Calculated properties

fluorite-type platinum dialuminide (space group Fm-3m) by r²SCAN => bulk modulus 144 GPa